With DFT (PBEsol), we obtain for P substituting for O (site 9 of 9) in Ba2V3O9 (P21) (1 in 18) a calculated energy gap between occupied and unoccupied states of 0.245 eV. With rMS-RPBEl, we obtain for a sheet of MnS2 (R-3m) (2 layers) a density of states N(E) averaged over approximately EF ± 0.2 eV of 0.176 states/eV per atom, a spin polarization near the Fermi level of -20.45 % and a highest spin magnetic moment among all atomic sites of 2.920 μB. With DFT (r2SCAN), we obtain for the (11-20) surface of TiBiSe2 (P-6m2) (7.0 Å thick layer) a WF of 4.3 eV. With DFT (PBEsol), we obtain for Ba3TaNbCrO9 (P3m1) a formation energy per atom of -2.9 eV per atom. With HSEsol, we obtain for the (010) surface of arsenopyrite-type FeAsTe (12.1 Å thick layer) a calculated band gap Eg of 1.3 eV. Calculations on Y4Co3NiSn2 (Cm) with PET-OMat-S (machine-learned potential) yield a vt (polycrystal) of 2.289 km/s and a Debye temperature from elastic wave velocities of 279.2 K. With hybrid DFT (HSE06), we obtain for the (010) surface of MgHg2Te3 (Cc) (6.9 Å thick layer) a calculated band gap Eg of 1.9 eV. With optB86b-vdW, we obtain for the (110) surface of Rb3RhH6 (Fm-3m) (12.2 Å thick layer) an electron affinity of 2.1 eV. With MEAM (force field), we obtain for the (100) surface of MnCoNi2 (I4/mmm) (6.9 Å thick layer) a surface energy σ of 1.9 J m⁻². Calculations on TiSnPtS6 (R3) with mTASK yield an effective mass of electrons of 1.40 mₑ. With hybrid DFT (HSE06), we obtain for the (010) surface of ordered Sc0.5Ga0.25Al0.25N (C2/m) (6.1 Å thick layer) an IP of 4.6 eV. Calculations on the (110) surface of GaAlNAs (P222_1) (7.1 Å thick layer) with HSEsol yield a calculated band gap Eg of 1.4 eV.